Calculated properties

[r2SCAN+rVV10] tetragonal ordered Mg0.5Zn0.5Te [P-4m2]: percent expansion of the a axis for 1% volume expansion = 0.36, relative change in cell parameter c (%) for a relative volume change of 1% = 0.29
[r2SCAN+rVV10] trigonal BiGeTe3 [P-31m]: percent expansion of the a axis for 1% volume expansion = 0.15, relative change in cell parameter c (%) for a relative volume change of 1% = 0.69
[r2SCAN] tetragonal CaNi2Si2 [I4/mmm]: percent expansion of the a axis for 1% volume expansion = 0.35, relative change in cell parameter c (%) for a relative volume change of 1% = 0.29
[r2SCAN+U] Ca3Mn2O7 [Cmc21]: percent expansion of the a axis for 1% volume expansion = 0.26, per cent change in b-axis length for a unit-cell volume change of 1 per cent = 0.35, relative change in cell parameter c (%) for a relative volume change of 1% = 0.39
[r2SCAN] Pt2Si [P-62m]: percent expansion of the a axis for 1% volume expansion = 0.24, relative change in cell parameter c (%) for a relative volume change of 1% = 0.52
[r2SCAN] TiSb2 [I4/mcm]: percent expansion of the a axis for 1% volume expansion = 0.27, relative change in cell parameter c (%) for a relative volume change of 1% = 0.45
[r2SCAN] orthorhombic V3B4 [Immm]: percent expansion of the a axis for 1% volume expansion = 0.30, per cent change in b-axis length for a unit-cell volume change of 1 per cent = 0.40, relative change in cell parameter c (%) for a relative volume change of 1% = 0.30
[r2SCAN+U] monoclinic ZrVO4 [C2/m]: percent expansion of the a axis for 1% volume expansion = 0.23, per cent change in b-axis length for a unit-cell volume change of 1 per cent = 0.43, relative change in cell parameter c (%) for a relative volume change of 1% = 0.18
[r2SCAN] BaGd2O4 [Pnma]: percent expansion of the a axis for 1% volume expansion = 0.44, per cent change in b-axis length for a unit-cell volume change of 1 per cent = 0.23, relative change in cell parameter c (%) for a relative volume change of 1% = 0.33
[r2SCAN+rVV10] monoclinic InSnF3 [Cm]: percent expansion of the a axis for 1% volume expansion = 0.40, per cent change in b-axis length for a unit-cell volume change of 1 per cent = 0.31, relative change in cell parameter c (%) for a relative volume change of 1% = 0.15
[r2SCAN] tetragonal Sr3TiO5 [I4/mcm]: percent expansion of the a axis for 1% volume expansion = 0.40, relative change in cell parameter c (%) for a relative volume change of 1% = 0.20
[r2SCAN] monoclinic ordered Sr0.5Ca1.5CuO3 [Cm]: percent expansion of the a axis for 1% volume expansion = 0.25, per cent change in b-axis length for a unit-cell volume change of 1 per cent = 0.26, relative change in cell parameter c (%) for a relative volume change of 1% = 0.50